DFT results

According to r2SCAN0, HfZr15O32 (P1) has a ρ_calc of 6.41 g cm⁻³ and an energy relative to competing phases of 12 meV atom⁻¹.
According to GGA-PBEsol, Ca1 O4 Ti2 (Cmcm, #63) has a ρ_calc of 4.52 g cm⁻³, an energy relative to competing phases of 25 meV atom⁻¹ and an electronic DOS g(E_F) of 0.36 per eV per atom.
According to r²SCAN, Ni2 Ru1 Sc8 (C2/m, #12) has a ρ_calc of 4.44 g cm⁻³, an energy relative to competing phases of -2 meV atom⁻¹, a cohesive energy of 4.67 eV atom⁻¹ and an electronic DOS g(E_F) of 1.10 per eV per atom.
At the r²SCAN level, Mn4 O8 Sr1 (P21/c, #14) shows a ρ_calc of 4.80 g cm⁻³, an energy relative to competing phases of 4 meV atom⁻¹ and a cohesive energy of 5.17 eV atom⁻¹.
At the r²SCAN level, Al1 Ge3 Mo2 (P1, #1) shows a ρ_calc of 8.08 g cm⁻³, an energy relative to competing phases of 17 meV atom⁻¹, a cohesive energy of 4.60 eV atom⁻¹ and an electronic DOS g(E_F) of 0.30 per eV per atom.
At the r2SCAN+rVV10 level, Li1 Mg1 Se3 Tl1 (Cm, #8) shows a ρ_calc of 4.92 g cm⁻³, an energy relative to competing phases of 26 meV atom⁻¹ and a cohesive energy of 3.27 eV atom⁻¹.
According to r²SCAN, Ir1 Mo3 Ta4 (Pmmm, #47) has a ρ_calc of 15.19 g cm⁻³, an energy relative to competing phases of 16 meV atom⁻¹, a cohesive energy of 7.30 eV atom⁻¹ and an electronic DOS g(E_F) of 0.58 per eV per atom.
According to r²SCAN, Ge3 Ta5 (I4/mcm, #140) has a ρ_calc of 14.15 g cm⁻³, an energy relative to competing phases of 21 meV atom⁻¹, a cohesive energy of 6.82 eV atom⁻¹ and an electronic DOS g(E_F) of 0.41 per eV per atom.
According to r2SCAN+rVV10, Sb3 Se6 Sm1 (P21/m, #11) has a ρ_calc of 6.13 g cm⁻³ and an energy relative to competing phases of 46 meV atom⁻¹.
At the r²SCAN level, Cu2 K1 Nb1 S4 (Ama2, #40) shows a ρ_calc of 3.41 g cm⁻³, an energy relative to competing phases of -8 meV atom⁻¹ and a cohesive energy of 4.36 eV atom⁻¹.
At the r²SCAN level, Al4 Cu1 Gd1 (Cmcm, #63) shows a ρ_calc of 5.19 g cm⁻³, an energy relative to competing phases of 11 meV atom⁻¹, a cohesive energy of 4.12 eV atom⁻¹ and an electronic DOS g(E_F) of 0.26 per eV per atom.
At the r²SCAN level, Bi12 In3 Mn1 O28 (P1, #1) shows a ρ_calc of 8.79 g cm⁻³, an energy relative to competing phases of 55 meV atom⁻¹ and a cohesive energy of 3.97 eV atom⁻¹.
At the r2SCAN+U level, Co2 Nb2 O8 Sr1 (I41/acd, #142) shows a ρ_calc of 4.98 g cm⁻³ and an energy relative to competing phases of 110 meV atom⁻¹.
According to r²SCAN, Pd1 Sn1 Y1 (P-62m, #189) has a ρ_calc of 7.99 g cm⁻³, an energy relative to competing phases of 5 meV atom⁻¹, a cohesive energy of 4.80 eV atom⁻¹ and an electronic DOS g(E_F) of 0.34 per eV per atom.
At the r²SCAN level, Al3 As1 Cr4 Mg4 S16 (P2/m, #10) shows a ρ_calc of 3.02 g cm⁻³, an energy relative to competing phases of 24 meV atom⁻¹ and a cohesive energy of 4.12 eV atom⁻¹.
According to r²SCAN, Al1 Cu1 O6 Si2 (C2/c, #15) has a ρ_calc of 4.04 g cm⁻³ and a cohesive energy of 6.01 eV atom⁻¹.
According to r²SCAN, Al4 C1 Ga4 N24 Zr32 (P-6m2, #187) (ISPIN = 1) has a ρ_calc of 6.67 g cm⁻³, a cohesive energy of 6.65 eV atom⁻¹ and an electronic DOS g(E_F) of 0.231 per eV per atom.
According to r²SCAN, Ag5 Pt4 (I4/mmm, #139) has a ρ_calc of 14.97 g cm⁻³, an energy relative to competing phases of 75 meV atom⁻¹, a cohesive energy of 4.12 eV atom⁻¹ and an electronic DOS g(E_F) of 0.48 per eV per atom.
At the r²SCAN level, Ga1 Nb1 Ti1 (P63/mmc, #194) shows a ρ_calc of 7.17 g cm⁻³, an energy relative to competing phases of -35 meV atom⁻¹, a cohesive energy of 5.12 eV atom⁻¹ and an electronic DOS g(E_F) of 0.40 per eV per atom.
At the r²SCAN level, Dy2 Ge3 Pd2 (Cmcm, #63) shows a ρ_calc of 9.44 g cm⁻³, an energy relative to competing phases of -1 meV atom⁻¹ and an electronic DOS g(E_F) of 0.43 per eV per atom.
According to r²SCAN, La2 O9 Si3 (P-1, #2) has a ρ_calc of 3.90 g cm⁻³, an energy relative to competing phases of 139 meV atom⁻¹ and a cohesive energy of 6.64 eV atom⁻¹.
At the r2SCAN+rVV10 level, Co1 Ga1 La4 (C2/c, #15) shows a ρ_calc of 6.71 g cm⁻³, an energy relative to competing phases of 59 meV atom⁻¹, a cohesive energy of 4.37 eV atom⁻¹ and an electronic DOS g(E_F) of 0.85 per eV per atom.
At the r2SCAN+rVV10 level, ordered Sc0.25Al0.75N (Cm, #8) shows a ρ_calc of 3.34 g cm⁻³, an energy relative to competing phases of 164 meV atom⁻¹ and a cohesive energy of 5.99 eV atom⁻¹.
According to r²SCAN, chalcopyrite MgSiAs2 (I-42d, #122) has a ρ_calc of 3.59 g cm⁻³, an energy relative to competing phases of -21 meV atom⁻¹ and a cohesive energy of 3.45 eV atom⁻¹.